Relaxed structures from a DFT study of interstitial Si at the C core of the basal 90° Shockley partial in SiC (P63mc)

They can include metastable forms and reference structures, such as a clean host or a free molecule. Learned potentials proposed many of the starting structures, and made any amorphous part.

The defect in the dipole's cell (C448Si449, charge +1, net moment 1 μB), relaxed in r2SCAN:
897
Lattice="19.5304 -20.1947 -1.4829 17.7455 20.1947 1.5496 0 0 12.3107" pbc="T T T"
C 6.965 -2.984 -0.086
Si 5.273 -2.247 -0.08
C 19.08 -17.973 -0.014
Si 20.875 -17.347 -0.007
C 20.969 -15.454 0.01
C 15.681 -15.424 -0.005
Si 17.454 -14.803 0.005
Si 22.761 -14.829 0.018
C 17.496 -12.91 0.02
C 22.809 -12.926 0.035
Si 15.735 -12.278 0.017
Si 21.037 -12.29 0.031
Si 26.383 -12.321 0.05
C 10.43 -10.398 0.023
C 15.739 -10.399 0.029
C 21.054 -10.396 0.042
Si 13.969 -9.781 0.026
Si 19.277 -9.766 0.038
C 8.652 -7.923 0.016
C 13.955 -7.904 0.035
C 19.261 -7.87 0.049
Si 10.424 -7.33 0.041
Si 15.716 -7.27 0.043
C 31.804 -5.325 0.032
Si 6.913 -4.854 -0.032
Si 28.181 -4.582 0.036
C 33.717 -2.818 0.006
C 28.17 -2.607 0.002
Si 10.467 -2.406 0.032
Si 31.952 -2.154 -0.015
C 26.398 -10.405 0.054
Si 24.62 -9.754 0.052
C 24.62 -7.838 0.062
C 29.969 -7.836 0.052
Si 21.034 -7.237 0.058
Si 26.402 -7.184 0.065
C 10.424 -5.459 0.063
C 15.677 -5.388 0.054
C 20.987 -5.346 0.073
C 26.388 -5.263 0.077
Si 12.19 -4.841 0.056
Si 17.429 -4.74 0.065
Si 22.756 -4.698 0.085
C 12.183 -2.975 0.082
C 17.338 -2.848 0.078
C 22.647 -2.803 0.111
Si 15.562 -2.232 0.068
Si 20.829 -2.191 0.097
Si 26.236 -2.077 0.127
C 15.397 -0.344 0.063
C 20.617 -0.307 0.113
Si 13.622 0.281 0.055
Si 18.823 0.32 0.088
Si 24.064 0.371 0.184
C 10.425 -0.549 0.276
C 25.853 -0.221 0.295
C 29.61 -0.196 1.306
C 2.86 -0.323 1.449
Si 4.667 0.289 1.432
Si 31.396 0.386 1.432
Si 18.226 -17.335 1.526
C 18.318 -15.444 1.542
Si 14.827 -14.775 1.535
Si 7.77 -7.317 1.549
C 7.777 -5.432 1.542
C 4.406 -2.872 1.488
C 30.989 -2.764 1.536
Si 7.644 -2.46 1.511
Si 2.669 -2.217 1.483
Si 34.646 -2.19 1.539
Si 29.204 -2.054 1.502
C 7.694 -0.584 1.465
C 34.85 -0.296 1.502
Si 36.646 0.33 1.522
C 4.901 2.177 1.47
C 31.575 2.276 1.505
Si 6.741 2.767 1.477
Si 33.347 2.882 1.523
Si 28.165 3.028 1.526
C 6.803 4.671 1.508
C 28.177 4.878 1.542
Si 8.614 5.279 1.546
Si 29.946 5.458 1.542
C 8.63 7.208 1.547
C 12.204 9.765 1.548
Si 10.427 10.428 1.542
C 15.792 12.301 1.535
C 21.095 12.285 1.545
Si 17.574 12.925 1.535
Si 22.864 12.891 1.546
Si 12.236 12.966 1.53
C 17.629 14.818 1.52
C 22.894 14.768 1.531
Si 19.414 15.447 1.52
Si 14.086 15.478 1.512
C 19.524 17.344 1.498
Si 17.779 17.991 1.492
C 23.64 -15.475 1.556
Si 20.099 -14.815 1.551
C 25.481 -12.951 1.584
C 14.854 -12.891 1.553
C 20.147 -12.917 1.566
Si 13.09 -12.266 1.551
Si 18.381 -12.287 1.562
Si 23.706 -12.299 1.577
C 13.088 -10.396 1.563
C 18.392 -10.399 1.574
C 23.725 -10.395 1.587
Si 11.315 -9.791 1.564
Si 16.62 -9.772 1.571
Si 21.944 -9.76 1.584
Si 27.29 -9.756 1.595
C 11.308 -7.921 1.573
C 16.602 -7.884 1.582
C 21.935 -7.857 1.596
C 27.296 -7.828 1.601
Si 13.077 -7.31 1.578
Si 18.368 -7.253 1.59
Si 23.714 -7.215 1.603
Si 29.078 -7.179 1.59
C 13.06 -5.444 1.591
C 18.322 -5.366 1.604
C 23.677 -5.316 1.619
C 29.091 -5.244 1.577
Si 9.536 -4.843 1.581
Si 14.804 -4.776 1.599
Si 20.081 -4.722 1.615
Si 25.455 -4.65 1.626
Si 30.918 -4.667 1.567
C 9.523 -2.892 1.612
C 14.748 -2.886 1.614
C 19.976 -2.829 1.633
Si 12.999 -2.287 1.611
Si 18.181 -2.211 1.623
C 12.945 -0.393 1.627
C 17.996 -0.325 1.628
Si 16.208 0.301 1.616
C 10.593 2.106 1.612
C 15.964 2.192 1.613
C 21.262 2.23 1.629
C 26.431 2.396 1.634
Si 12.369 2.816 1.6
Si 17.726 2.836 1.614
Si 22.998 2.881 1.635
C 12.259 4.689 1.579
C 17.626 4.724 1.596
C 22.928 4.767 1.605
Si 14.04 5.338 1.582
Si 19.39 5.366 1.597
Si 24.668 5.441 1.593
C 13.997 7.237 1.567
C 19.343 7.258 1.579
C 24.647 7.314 1.578
C 29.953 7.329 1.56
Si 12.203 7.852 1.561
Si 17.561 7.876 1.574
Si 22.872 7.903 1.58
Si 28.181 7.934 1.562
C 17.548 9.767 1.558
C 22.858 9.778 1.568
Si 15.772 10.399 1.551
Si 21.086 10.399 1.56
Si 26.4 10.399 1.57
C 25.365 -2.749 1.662
Si 23.509 -2.159 1.657
Si 9.372 -0.857 1.655
C 23.241 -0.279 1.708
Si 11.277 0.317 1.727
Si 21.447 0.338 1.662
Si 26.629 0.55 1.876
Si 28.827 0.553 2.809
C 5.383 -0.35 3.029
C 32.219 -0.265 2.985
Si 2.008 0.318 3
Si 7.153 0.25 3.017
Si 34.012 0.347 3.036
C 7.603 2.111 3.018
C 2.208 2.207 3.014
C 29.004 2.4 3.044
Si 4.019 2.824 3.018
C 16.87 17.356 3.035
C 19.079 -17.974 3.065
Si 20.874 -17.348 3.075
C 20.97 -15.455 3.089
C 15.681 -15.424 3.072
Si 17.454 -14.803 3.082
Si 22.761 -14.828 3.098
C 17.496 -12.91 3.098
C 22.809 -12.925 3.113
Si 15.735 -12.278 3.094
Si 21.038 -12.29 3.108
Si 26.382 -12.321 3.129
C 10.429 -10.397 3.098
C 15.739 -10.399 3.107
C 21.054 -10.396 3.12
C 26.398 -10.405 3.132
Si 13.969 -9.78 3.107
Si 19.277 -9.766 3.117
Si 24.619 -9.754 3.129
C 8.651 -7.92 3.088
C 13.955 -7.903 3.12
C 19.261 -7.871 3.129
C 24.619 -7.838 3.14
C 29.969 -7.837 3.129
Si 10.42 -7.318 3.103
Si 15.717 -7.275 3.124
Si 21.034 -7.237 3.137
Si 26.402 -7.185 3.142
C 10.415 -5.437 3.113
C 15.68 -5.396 3.138
C 31.804 -5.326 3.109
Si 6.904 -4.846 3.097
Si 12.189 -4.844 3.125
Si 17.431 -4.743 3.147
Si 28.181 -4.582 3.113
C 6.939 -2.978 3.099
C 12.187 -2.982 3.136
C 33.718 -2.818 3.083
C 28.17 -2.607 3.079
Si 5.238 -2.247 3.056
Si 31.953 -2.154 3.062
C 10.398 -0.55 3.136
C 34.189 2.237 3.061
Si 9.503 2.684 3.098
Si 30.761 2.947 3.05
C 9.506 4.611 3.091
C 14.941 4.697 3.127
C 20.285 4.739 3.141
C 25.549 4.842 3.133
C 30.807 4.822 3.077
Si 5.913 5.331 3.05
Si 11.309 5.275 3.113
Si 16.717 5.347 3.132
Si 22.038 5.387 3.14
Si 27.302 5.477 3.091
C 11.305 7.2 3.1
C 16.672 7.244 3.114
C 22 7.274 3.121
C 27.296 7.34 3.1
Si 9.525 7.853 3.088
Si 14.883 7.861 3.109
Si 20.222 7.884 3.116
Si 25.522 7.927 3.113
C 9.534 9.775 3.081
C 14.878 9.76 3.093
C 20.206 9.768 3.101
C 25.514 9.792 3.108
Si 13.1 10.405 3.085
Si 18.434 10.4 3.094
Si 23.741 10.401 3.103
C 13.12 12.317 3.071
C 18.45 12.295 3.078
C 23.744 12.283 3.091
Si 14.911 12.936 3.07
Si 20.224 12.917 3.08
C 14.962 14.832 3.054
C 20.273 14.806 3.064
Si 22.049 15.423 3.065
Si 16.76 15.458 3.055
C 20.987 -5.346 3.153
C 26.388 -5.263 3.155
Si 22.755 -4.698 3.164
C 17.342 -2.852 3.163
C 22.646 -2.803 3.191
Si 10.481 -2.408 3.228
Si 15.567 -2.242 3.163
Si 20.827 -2.192 3.179
Si 26.236 -2.077 3.204
C 15.418 -0.354 3.174
C 20.613 -0.307 3.197
Si 13.638 0.263 3.183
Si 18.817 0.318 3.179
C 13.262 2.138 3.155
C 18.624 2.21 3.159
C 23.875 2.263 3.181
Si 15.044 2.81 3.153
Si 20.374 2.852 3.163
Si 25.574 2.978 3.17
Si 24.064 0.371 3.262
C 25.853 -0.221 3.372
C 29.612 -0.196 4.382
C 7.963 -0.413 4.504
Si 31.397 0.386 4.509
C 17.957 19.886 4.546
Si 18.225 -17.334 4.605
C 23.636 -15.468 4.64
C 18.317 -15.443 4.62
Si 14.827 -14.774 4.613
Si 20.099 -14.814 4.629
C 14.853 -12.891 4.63
C 20.147 -12.916 4.644
Si 13.089 -12.265 4.629
Si 18.381 -12.287 4.64
C 13.086 -10.396 4.641
Si 11.313 -9.788 4.637
C 11.302 -7.915 4.641
Si 7.77 -7.33 4.628
C 7.785 -5.467 4.621
Si 30.918 -4.667 4.645
C 4.375 -2.882 4.59
C 30.989 -2.765 4.613
Si 7.843 -2.304 4.596
Si 2.65 -2.217 4.577
Si 34.645 -2.191 4.618
Si 29.204 -2.054 4.58
C 2.81 -0.322 4.559
C 34.849 -0.296 4.582
Si 4.589 0.302 4.563
Si 36.644 0.329 4.604
C 4.878 2.186 4.567
C 31.576 2.276 4.582
Si 6.719 2.785 4.577
Si 33.348 2.882 4.6
Si 28.165 3.028 4.604
C 6.794 4.681 4.596
C 28.178 4.878 4.619
Si 8.607 5.277 4.63
Si 29.946 5.458 4.62
C 8.629 7.206 4.626
C 13.98 7.211 4.645
C 29.952 7.33 4.637
Si 12.197 7.847 4.638
Si 28.18 7.935 4.64
C 12.202 9.762 4.625
C 17.547 9.764 4.635
C 22.858 9.779 4.643
Si 10.426 10.426 4.62
Si 15.771 10.398 4.628
Si 21.086 10.399 4.637
Si 26.4 10.401 4.645
C 15.792 12.3 4.612
C 21.094 12.285 4.622
Si 17.573 12.925 4.613
Si 22.862 12.892 4.627
Si 12.236 12.965 4.607
C 17.627 14.818 4.598
C 22.888 14.768 4.616
Si 19.412 15.447 4.599
Si 14.086 15.478 4.589
C 19.521 17.344 4.579
Si 17.776 17.99 4.571
C 25.481 -12.946 4.666
Si 23.706 -12.297 4.656
C 18.392 -10.399 4.652
C 23.725 -10.394 4.665
Si 16.619 -9.772 4.65
Si 21.944 -9.759 4.662
Si 27.29 -9.756 4.673
C 16.602 -7.884 4.664
C 21.936 -7.857 4.674
C 27.296 -7.828 4.678
Si 13.068 -7.3 4.66
Si 18.368 -7.252 4.67
Si 23.714 -7.215 4.681
Si 29.078 -7.18 4.667
C 13.042 -5.427 4.678
C 18.32 -5.365 4.687
C 23.678 -5.316 4.697
C 29.091 -5.245 4.654
Si 9.539 -4.856 4.664
Si 14.797 -4.785 4.68
Si 20.079 -4.721 4.695
Si 25.455 -4.65 4.704
C 9.556 -2.985 4.69
C 14.733 -2.908 4.696
C 19.971 -2.828 4.716
C 25.366 -2.749 4.74
Si 12.969 -2.327 4.7
Si 18.174 -2.21 4.71
Si 23.51 -2.159 4.735
C 12.937 -0.493 4.699
C 17.982 -0.324 4.724
Si 9.744 0.19 4.736
Si 16.183 0.299 4.727
Si 21.449 0.338 4.741
C 10.333 2.027 4.681
C 15.958 2.189 4.694
C 21.264 2.23 4.707
C 26.431 2.396 4.711
Si 12.243 2.665 4.679
Si 17.721 2.833 4.693
Si 22.999 2.881 4.713
C 12.201 4.602 4.655
C 17.622 4.72 4.673
C 22.929 4.767 4.682
Si 14.002 5.294 4.66
Si 19.387 5.364 4.675
Si 24.669 5.441 4.671
C 19.341 7.257 4.657
C 24.646 7.314 4.654
Si 17.558 7.873 4.651
Si 22.872 7.904 4.656
C 23.243 -0.279 4.787
Si 26.63 0.55 4.953
Si 28.828 0.553 5.885
Si 7.206 0.236 6.037
C 19.076 -17.972 6.146
C 15.681 -15.424 6.149
Si 6.919 -4.837 6.146
C 6.979 -2.965 6.114
Si 5.272 -2.257 6.118
Si 31.952 -2.154 6.14
C 5.427 -0.358 6.088
C 32.218 -0.265 6.063
Si 1.992 0.321 6.101
Si 34.01 0.347 6.114
C 7.586 2.118 6.128
C 2.202 2.211 6.102
C 34.188 2.237 6.139
C 29.004 2.4 6.122
Si 4.012 2.835 6.111
Si 30.761 2.947 6.128
Si 5.91 5.337 6.139
C 13.12 12.317 6.148
Si 14.91 12.936 6.147
C 14.962 14.832 6.132
C 20.266 14.803 6.145
Si 16.76 15.458 6.133
C 16.869 17.356 6.115
Si 20.87 -17.343 6.157
C 20.968 -15.45 6.169
Si 17.454 -14.803 6.159
Si 22.759 -14.823 6.179
C 17.496 -12.909 6.175
C 22.808 -12.921 6.192
Si 15.734 -12.277 6.172
Si 21.037 -12.289 6.187
Si 26.382 -12.318 6.21
C 10.431 -10.398 6.174
C 15.738 -10.398 6.185
C 21.054 -10.395 6.198
C 26.398 -10.403 6.211
Si 13.967 -9.779 6.184
Si 19.276 -9.766 6.195
Si 24.619 -9.753 6.208
C 8.651 -7.933 6.167
C 13.95 -7.9 6.196
C 19.262 -7.871 6.207
C 24.62 -7.837 6.218
C 29.969 -7.836 6.207
Si 10.42 -7.332 6.182
Si 15.713 -7.271 6.205
Si 21.034 -7.237 6.215
Si 26.402 -7.184 6.22
C 10.41 -5.471 6.194
C 15.67 -5.39 6.223
C 20.987 -5.346 6.231
C 26.389 -5.263 6.232
C 31.804 -5.326 6.187
Si 12.146 -4.807 6.212
Si 17.42 -4.738 6.226
Si 22.756 -4.698 6.241
Si 28.181 -4.582 6.191
C 12.087 -2.911 6.228
C 17.317 -2.845 6.244
C 33.717 -2.818 6.161
C 28.171 -2.607 6.156
Si 15.528 -2.233 6.242
C 13.227 2.139 6.224
C 18.626 2.212 6.234
Si 9.469 2.693 6.219
Si 15.019 2.8 6.218
Si 20.375 2.853 6.24
Si 25.575 2.978 6.247
C 9.498 4.617 6.19
C 14.93 4.69 6.203
C 20.285 4.739 6.217
C 25.549 4.842 6.21
C 30.807 4.822 6.154
Si 11.304 5.269 6.19
Si 16.71 5.343 6.205
Si 22.039 5.387 6.216
Si 27.302 5.477 6.168
C 11.304 7.196 6.176
C 16.668 7.241 6.189
C 22 7.275 6.197
C 27.297 7.34 6.177
Si 9.525 7.852 6.167
Si 14.879 7.856 6.181
Si 20.222 7.884 6.193
Si 25.523 7.926 6.189
C 9.534 9.775 6.159
C 14.877 9.758 6.166
C 20.206 9.768 6.178
C 25.514 9.791 6.184
Si 13.1 10.404 6.161
Si 18.434 10.399 6.171
Si 23.739 10.398 6.181
C 18.449 12.294 6.155
C 23.742 12.276 6.168
Si 20.222 12.915 6.158
Si 22.039 15.419 6.152
C 22.647 -2.803 6.269
Si 10.312 -2.359 6.289
Si 20.828 -2.191 6.257
Si 26.238 -2.077 6.282
C 15.305 -0.348 6.257
C 20.616 -0.306 6.275
Si 13.443 0.263 6.287
Si 18.82 0.32 6.257
Si 24.067 0.371 6.339
C 23.876 2.263 6.258
C 25.856 -0.22 6.449
C 9.755 -0.55 6.574
C 8.211 -0.556 7.351
C 29.611 -0.196 7.46
Si 7.86 -2.385 7.64
C 2.847 -0.321 7.637
Si 4.648 0.298 7.631
Si 31.396 0.386 7.587
C 4.886 2.189 7.65
C 17.946 19.886 7.637
Si 18.222 -17.332 7.683
C 23.637 -15.467 7.718
C 18.315 -15.442 7.698
Si 14.827 -14.775 7.69
Si 20.096 -14.812 7.708
C 14.854 -12.891 7.708
C 20.146 -12.914 7.722
C 25.481 -12.948 7.746
Si 13.09 -12.267 7.706
Si 18.379 -12.286 7.718
Si 23.706 -12.297 7.736
C 13.087 -10.399 7.718
C 18.391 -10.398 7.73
C 23.726 -10.394 7.743
Si 11.315 -9.793 7.715
Si 16.619 -9.771 7.728
Si 21.944 -9.759 7.74
C 11.304 -7.925 7.721
C 16.601 -7.883 7.74
Si 7.766 -7.338 7.701
Si 13.063 -7.293 7.732
Si 18.367 -7.251 7.747
Si 29.078 -7.179 7.745
C 7.777 -5.478 7.69
C 13.03 -5.416 7.746
C 29.091 -5.244 7.732
Si 9.542 -4.898 7.747
Si 30.918 -4.666 7.722
C 4.4 -2.882 7.658
C 30.989 -2.765 7.691
Si 2.669 -2.218 7.652
Si 34.641 -2.19 7.697
Si 29.204 -2.054 7.657
C 34.843 -0.296 7.663
Si 36.636 0.331 7.688
C 31.575 2.276 7.66
Si 6.725 2.786 7.664
Si 33.347 2.882 7.678
Si 28.165 3.028 7.681
C 6.796 4.684 7.683
C 12.233 4.659 7.735
C 17.622 4.723 7.747
C 28.178 4.878 7.697
Si 8.609 5.285 7.72
Si 14.02 5.32 7.737
Si 19.387 5.365 7.75
Si 24.669 5.441 7.748
Si 29.946 5.457 7.697
C 8.629 7.212 7.709
C 13.99 7.226 7.723
C 19.342 7.257 7.733
C 24.647 7.313 7.731
C 29.953 7.328 7.715
Si 12.2 7.85 7.713
Si 17.558 7.874 7.726
Si 22.872 7.902 7.733
Si 28.182 7.934 7.716
C 12.202 9.764 7.701
C 17.547 9.765 7.711
C 22.858 9.776 7.72
Si 10.426 10.427 7.697
Si 15.771 10.398 7.703
Si 21.087 10.399 7.714
Si 26.4 10.395 7.723
C 15.791 12.3 7.689
C 21.095 12.285 7.699
Si 17.573 12.924 7.691
Si 22.865 12.892 7.704
Si 12.236 12.965 7.685
C 17.625 14.817 7.677
C 22.896 14.769 7.691
Si 19.409 15.445 7.681
Si 14.085 15.478 7.667
C 19.512 17.342 7.668
Si 17.77 17.99 7.656
Si 27.29 -9.754 7.752
C 21.936 -7.857 7.752
C 27.296 -7.827 7.756
Si 23.715 -7.215 7.759
C 18.318 -5.363 7.761
C 23.678 -5.316 7.775
Si 14.772 -4.758 7.755
Si 20.078 -4.72 7.771
Si 25.456 -4.65 7.781
C 9.552 -3.065 7.797
C 14.674 -2.864 7.772
C 19.968 -2.826 7.79
C 25.367 -2.749 7.817
Si 12.887 -2.263 7.783
Si 18.168 -2.207 7.78
Si 23.511 -2.158 7.812
C 12.574 -0.385 7.834
C 17.968 -0.321 7.786
Si 16.161 0.304 7.781
Si 21.454 0.339 7.816
C 10.493 2.095 7.77
C 15.953 2.194 7.759
C 21.266 2.231 7.783
C 26.431 2.396 7.789
Si 12.3 2.761 7.759
Si 17.718 2.835 7.764
Si 23 2.882 7.789
C 22.929 4.768 7.759
C 23.246 -0.279 7.863
Si 10.681 0.207 7.958
Si 26.63 0.55 8.031
Si 7.468 0.209 9.003
Si 28.827 0.553 8.963
C 5.581 -0.359 9.106
C 32.215 -0.265 9.141
C 19.076 -17.972 9.222
Si 20.87 -17.343 9.231
C 20.967 -15.451 9.245
C 15.68 -15.423 9.228
Si 17.453 -14.802 9.238
Si 15.734 -12.277 9.25
C 8.651 -7.937 9.243
Si 6.925 -4.845 9.219
C 6.998 -2.973 9.193
C 33.715 -2.818 9.24
C 28.171 -2.607 9.234
Si 5.307 -2.252 9.177
Si 31.951 -2.154 9.219
Si 2.005 0.323 9.167
Si 34.007 0.347 9.194
C 7.669 2.104 9.173
C 2.205 2.214 9.178
C 34.186 2.238 9.218
C 29.004 2.4 9.2
Si 4.017 2.835 9.184
Si 30.76 2.947 9.206
C 30.807 4.821 9.232
Si 5.913 5.334 9.219
Si 27.303 5.477 9.246
Si 9.527 7.857 9.247
C 9.535 9.778 9.238
C 14.879 9.764 9.245
Si 13.101 10.406 9.238
Si 18.434 10.399 9.248
C 13.119 12.318 9.226
C 18.45 12.295 9.232
C 23.739 12.269 9.245
Si 14.91 12.936 9.225
Si 20.224 12.915 9.235
C 14.961 14.832 9.21
C 20.272 14.803 9.221
Si 22.049 15.419 9.225
Si 16.757 15.458 9.212
C 16.864 17.355 9.195
Si 22.758 -14.825 9.255
C 17.495 -12.909 9.253
C 22.807 -12.923 9.27
Si 21.036 -12.289 9.264
Si 26.384 -12.319 9.287
C 10.432 -10.399 9.255
C 15.737 -10.398 9.262
C 21.054 -10.395 9.275
C 26.399 -10.403 9.288
Si 13.967 -9.778 9.258
Si 19.276 -9.766 9.272
Si 24.62 -9.753 9.285
C 13.95 -7.899 9.267
C 19.262 -7.87 9.283
C 24.62 -7.837 9.295
C 29.969 -7.835 9.285
Si 10.424 -7.345 9.264
Si 15.711 -7.266 9.277
Si 21.034 -7.237 9.291
Si 26.402 -7.184 9.298
C 10.419 -5.493 9.281
C 15.667 -5.382 9.289
C 20.988 -5.346 9.306
C 26.389 -5.263 9.31
C 31.804 -5.325 9.265
Si 12.155 -4.817 9.292
Si 17.419 -4.736 9.299
Si 22.756 -4.697 9.318
Si 28.181 -4.582 9.269
C 12.102 -2.932 9.322
C 17.316 -2.842 9.312
C 22.647 -2.803 9.344
Si 15.529 -2.225 9.304
Si 20.828 -2.19 9.33
C 15.318 -0.339 9.31
C 20.617 -0.305 9.345
Si 13.5 0.276 9.321
Si 18.821 0.322 9.32
C 13.268 2.167 9.295
C 18.626 2.214 9.306
C 23.876 2.264 9.336
Si 9.545 2.69 9.284
Si 15.042 2.817 9.294
Si 20.375 2.854 9.314
Si 25.575 2.979 9.325
C 9.523 4.619 9.267
C 14.945 4.706 9.28
C 20.285 4.74 9.293
C 25.549 4.842 9.288
Si 11.32 5.29 9.269
Si 16.719 5.351 9.282
Si 22.039 5.387 9.293
C 11.308 7.21 9.255
C 16.674 7.248 9.268
C 22 7.274 9.274
C 27.297 7.34 9.254
Si 14.886 7.866 9.259
Si 20.222 7.885 9.27
Si 25.523 7.924 9.267
C 20.207 9.769 9.255
C 25.513 9.787 9.262
Si 23.738 10.394 9.258
Si 10.335 -2.391 9.352
Si 26.238 -2.077 9.36
Si 24.067 0.372 9.417
C 25.856 -0.22 9.528
C 9.936 -0.562 9.657
C 8.305 -0.549 10.446
C 29.609 -0.196 10.539
Si 4.699 0.297 10.649
C 4.397 -2.879 10.711
Si 7.895 -2.377 10.705
Si 2.672 -2.215 10.713
Si 29.203 -2.054 10.736
C 2.878 -0.32 10.683
C 34.846 -0.296 10.739
Si 31.395 0.386 10.665
C 4.913 2.184 10.708
C 31.575 2.276 10.738
Si 6.765 2.755 10.719
Si 14.085 15.478 10.745
C 19.516 17.341 10.736
Si 17.773 17.991 10.729
C 17.954 19.887 10.71
Si 18.223 -17.333 10.76
C 23.641 -15.474 10.789
C 18.316 -15.442 10.775
Si 14.827 -14.775 10.769
Si 20.097 -14.813 10.785
C 25.481 -12.951 10.818
C 14.853 -12.891 10.786
C 20.146 -12.915 10.799
Si 13.09 -12.266 10.784
Si 18.38 -12.286 10.795
Si 23.706 -12.298 10.811
C 13.088 -10.397 10.796
C 18.391 -10.398 10.807
C 23.726 -10.395 10.821
Si 11.315 -9.792 10.798
Si 16.619 -9.77 10.803
Si 21.945 -9.76 10.817
Si 27.29 -9.754 10.829
C 11.305 -7.922 10.809
C 16.601 -7.881 10.813
C 21.936 -7.857 10.829
C 27.296 -7.827 10.834
Si 7.768 -7.341 10.776
Si 13.069 -7.303 10.808
Si 18.367 -7.251 10.822
Si 23.714 -7.215 10.836
Si 29.078 -7.179 10.823
C 7.785 -5.482 10.766
C 13.045 -5.432 10.82
C 18.32 -5.364 10.834
C 29.091 -5.244 10.81
Si 9.551 -4.905 10.82
Si 14.786 -4.764 10.83
Si 20.079 -4.721 10.846
Si 30.917 -4.666 10.801
C 14.71 -2.871 10.845
C 30.988 -2.764 10.769
Si 12.945 -2.266 10.845
Si 18.175 -2.208 10.85
Si 34.644 -2.19 10.774
Si 16.193 0.306 10.834
Si 36.64 0.332 10.76
C 10.554 2.086 10.843
C 15.969 2.198 10.834
Si 12.342 2.779 10.832
Si 17.728 2.839 10.841
Si 33.346 2.882 10.757
Si 28.165 3.027 10.759
C 6.812 4.664 10.753
C 12.251 4.673 10.812
C 17.628 4.726 10.826
C 22.928 4.768 10.837
C 28.178 4.877 10.775
Si 8.622 5.277 10.793
Si 14.034 5.332 10.814
Si 19.391 5.367 10.828
Si 24.669 5.441 10.826
Si 29.946 5.457 10.775
C 8.632 7.208 10.786
C 13.995 7.235 10.801
C 19.344 7.259 10.811
C 24.647 7.313 10.81
C 29.953 7.328 10.792
Si 12.204 7.857 10.792
Si 17.562 7.878 10.804
Si 22.872 7.901 10.811
Si 28.182 7.933 10.795
C 12.204 9.768 10.78
C 17.549 9.767 10.789
C 22.857 9.775 10.799
Si 10.427 10.43 10.775
Si 15.773 10.401 10.782
Si 21.087 10.398 10.792
Si 26.399 10.392 10.8
C 15.792 12.302 10.767
C 21.096 12.285 10.777
Si 17.574 12.925 10.768
Si 22.866 12.89 10.78
Si 12.236 12.966 10.763
C 17.627 14.817 10.753
C 22.9 14.766 10.767
Si 19.411 15.446 10.755
C 23.678 -5.316 10.852
Si 25.456 -4.65 10.859
C 9.576 -3.072 10.873
C 19.972 -2.827 10.863
C 25.366 -2.749 10.894
Si 23.51 -2.158 10.889
C 12.724 -0.376 10.874
C 17.987 -0.322 10.851
C 23.243 -0.279 10.94
Si 21.45 0.339 10.892
C 21.263 2.231 10.86
C 26.431 2.396 10.867
Si 22.998 2.882 10.867
Si 10.895 0.207 10.997
Si 26.629 0.55 11.11
Si 28.827 0.553 12.042
Si 7.413 0.203 12.115
C 5.535 -0.358 12.158
C 32.217 -0.265 12.218
Si 2.021 0.32 12.225
C 2.211 2.21 12.246
Si 4.025 2.825 12.247
Si 34.009 0.347 12.27
C 7.687 2.084 12.264
C 34.187 2.238 12.295
C 29.004 2.4 12.278
Si 9.581 2.669 12.349
Si 30.76 2.947 12.284
C 9.533 4.607 12.34
C 30.807 4.822 12.31
Si 5.915 5.329 12.285
Si 11.326 5.293 12.343
Si 27.302 5.477 12.324
C 11.309 7.211 12.332
C 16.677 7.25 12.345
C 27.297 7.34 12.333
Si 9.527 7.858 12.322
Si 14.889 7.871 12.338
Si 20.223 7.885 12.349
Si 25.523 7.925 12.346
C 9.535 9.779 12.315
C 14.881 9.767 12.323
C 20.207 9.769 12.334
C 25.514 9.79 12.342
Si 13.101 10.407 12.318
Si 18.434 10.4 12.327
Si 23.738 10.394 12.336
C 13.12 12.319 12.304
C 18.45 12.295 12.31
C 23.74 12.27 12.323
Si 14.911 12.936 12.303
Si 20.224 12.915 12.312
C 14.962 14.832 12.288
C 20.273 14.803 12.297
Si 22.047 15.42 12.293
Si 16.759 15.458 12.289
C 16.868 17.356 12.27
C 13.294 2.17 12.375
C 18.625 2.212 12.387
C 23.874 2.263 12.414
Si 15.063 2.824 12.374
Si 20.375 2.853 12.394
Si 25.574 2.978 12.403
C 14.954 4.711 12.358
C 20.285 4.74 12.373
C 25.548 4.842 12.366
Si 16.726 5.355 12.361
Si 22.039 5.387 12.372
C 22 7.274 12.354
C 17.964 19.887 13.778
